Simulation summary

1. tetragonal Rb₂WI₂Cl₄ [I4/mmm]: r2SCAN+U+rVV10 magnetic moment 0.00 Bohr magnetons per atom
2. monoclinic SrCdMn₂Cl₈ [P2/m]: r2SCAN+U+rVV10 4d-projected electron count per Cd site in the occupied bands 10, centroid of the occupied Cd 4d PDOS (E_VBM = 0) -7.20 eV, 3d-projected electron count per Mn site in the occupied bands 5.2, centroid of the occupied Mn 3d PDOS (E_VBM = 0) -2.70 eV, 3p-projected electron count per Cl site in the occupied bands 5.7, centroid of the occupied Cl 3p PDOS (E_VBM = 0) -2.06 eV